At the DFT-r2SCAN level, schafarzikite-type MgSb₂O₄ (temp. 600 K) shows a frequency below which heat is carried in 100 nm grains (50%) of 61 cm-1 and a frequency below which heat is carried in 100 nm grains (90%) of 355 cm-1.